DFT results

Calculations on 1T-PtSe₂ (space group P3̄m1) (-2% uniaxial strain along [1-100]) with LDA (VWN) yield a DOS within ~0.2 eV of EF of 0.253 states/eV per atom.

Calculations on a 2D sheet of HfZr₂Se₅Te with PW91 (remark: doubtful) yield a DOS within ~0.2 eV of EF of 0.138 states/eV per atom.

Calculations on AgIn (space group P6̄m2) with MS2 yield a DOS within ~0.2 eV of EF of 0.267 states/eV per atom.

With r2SCAN, we obtain for Ti₂NbMo₃ (space group Cmmm) (+2.4% biaxial strain in the (001) plane) a DOS within ~0.2 eV of EF of 0.923 states/eV per atom.

With PBEsol, we obtain for C₇Sn (space group P3m1) a DOS within ~0.2 eV of EF of 0.138 states/eV per atom.

Calculations on RuCoPdNi (space group Pmmm) with WC yield a DOS within ~0.2 eV of EF of 1.459 states/eV per atom, an average Fermi velocity of 2.521 10⁵ m/s, a spin polarization near EF of -11.75 % and a largest single-site spin moment (m_max) of 1.789 Bohr magnetons.

Calculations on W4Mo (space group R-3m) (+2% biaxial strain in the (0001) plane) with PBE yield a DOS within ~0.2 eV of EF of 0.465 states/eV per atom.

Calculations on PdNiZn₂ (space group P4/mmm) (+1.6% uniaxial strain along [110], other dimensions held) with PBE yield a DOS within ~0.2 eV of EF of 0.414 states/eV per atom, an average Fermi velocity of 5.849 10⁵ m/s, an elastic strain energy of 2.114 meV/atom and a uniaxial stress (+ tensile, − compressive) of 3.538 GPa.

Calculations on MgIn3 (space group Pm-3m) with r2SCAN yield a DOS within ~0.2 eV of EF of 0.357 states/eV per atom and an average Fermi velocity of 13.65 10⁵ m/s.

With LDA, we obtain for PdAu₂Cu₃Sn₂ (space group Pm) a DOS within ~0.2 eV of EF of 0.290 states/eV per atom.

Calculations on Ta₆C₂N (space group P312) (+0.75% biaxial strain in the (0001) plane) with PBE yield a DOS within ~0.2 eV of EF of 0.325 states/eV per atom, an elastic strain energy of 2.372 meV/atom and a mean biaxial stress (tension positive) of 3.546 GPa.

Calculations on HSbTe₃ (space group R3̄) (on the lattice of HAsTe3) with PBEsol yield a DOS within ~0.2 eV of EF of 0.425 states/eV per atom.